Simulation summary

- a single Ru adatom on W(110) with Au in a quarter of its top layer: transition-state theory on RPBE with r2SCAN+rVV10's prefactor (remark: not checked against measurements; the adatom is metastable, as it's lower once it enters or rearranges the surface; the added element's arrangement is assumed) rate constant k_hop(25 °C) per path, easiest direction 2.2e-15 s⁻¹, rate constant k_hop(100 °C) per path, easiest direction 6.1e-10 s⁻¹, rate constant k_hop(250 °C) per path, easiest direction 0.0010 s⁻¹, rate constant k_hop(400 °C) per path, easiest direction 2.8 s⁻¹
- single Co adatom on the Mo_0.75Al_0.25 top layer of Mo(110): transition-state theory on RPBE with r2SCAN+rVV10's prefactor (remark: not checked against measurements; functionals disagree on its spin; the added element's arrangement is assumed) rate constant k_hop(25 °C) per path, easiest direction 13 s⁻¹, rate constant k_hop(100 °C) per path, easiest direction 2300 s⁻¹, rate constant k_hop(250 °C) per path, easiest direction 820000 s⁻¹, rate constant k_hop(400 °C) per path, easiest direction 2.1e+07 s⁻¹
- single W adatom on 1 ML pseudomorphic Zn/Cu(100): transition-state theory on r2SCAN+rVV10 (remark: not checked against measurements; the adatom is metastable, as it's lower once it enters or rearranges the surface; functionals disagree on its spin; the added element's arrangement is assumed) rate constant k_hop(25 °C) per path, easiest direction 840 s⁻¹, rate constant k_hop(100 °C) per path, easiest direction 65000 s⁻¹, rate constant k_hop(250 °C) per path, easiest direction 9.2e+06 s⁻¹, rate constant k_hop(400 °C) per path, easiest direction 1.4e+08 s⁻¹
- a single Ir adatom on Ru(0001) under 1.5% of biaxial compression: transition-state theory on r2SCAN+rVV10 (remark: not checked against measurements) rate constant k_hop(25 °C) per path, easiest direction 38000 s⁻¹, rate constant k_hop(100 °C) per path, easiest direction 1.4e+06 s⁻¹, rate constant k_hop(250 °C) per path, easiest direction 8.9e+07 s⁻¹, rate constant k_hop(400 °C) per path, easiest direction 8.8e+08 s⁻¹